Simulation summary

According to r2SCAN meta-GGA, Mo3B (space group Cmcm) has a plasma energy of 4.4 eV, a root mean square Fermi speed of 0.39 ×10⁶ m/s, a coupling weighted logarithmic mean phonon energy of 19 meV, a coupling weighted root mean square phonon energy of 24 meV, a lambda times mean square phonon energy of 480 meV² and a phonon energy below which half of lambda lies of 19 meV. According to r2SCAN+U, Cu2FeCrO4 (space group P-3m1) (remark: without LO-TO splitting) has a top optical phonon of 738 cm⁻¹. According to r2SCAN meta-GGA, Sr2AgBiO6 (space group P21/c) (for T = 600 K) has a lattice thermal conductivity within one 100 nm grain (a) of 2.2 W/(m K), a lattice thermal conductivity within one 100 nm grain (b) of 2.1 W/(m K) and a lattice thermal conductivity within one 100 nm grain (c) of 1.6 W/(m K). At the r2SCAN meta-GGA level, Zn2NI (space group Pnma) shows a rms displacement along one axis at 298 K (Zn) of 0.149 Å, a rms displacement along one axis at 298 K (N) of 0.095 Å and a rms displacement along one axis at 298 K (I) of 0.124 Å.